Calculated properties

When a freestanding sheet of tetragonal SnPbO2 (space group P4/nmm) (number of layers: 3) is calculated with rev-vdW-DF2, the average nearest-neighbor distance ⟨dNN⟩ is 2.278 Å, the vertical distance between the top and bottom atoms is 12.52 Å and the avg. interlayer spacing is 5.065 Å.
We ran r²SCAN on monoclinic In2GaAlAsP3 (space group Cm) (remark: doubtful: it includes the strain energy of another functional's geometry) and found that its mixing energy relative to In2GaAlAs4 and In2GaAlP4 in the Cm structure is 1.354 meV atom⁻¹.